Xe in P63/mmc, at 4 GPa by DD-RSH-CAM => computed lowest direct bandgap 9.458 eV; vs experiment: Xe (fcc, Fm-3m) at ambient pressure: band gap = 9.3 eV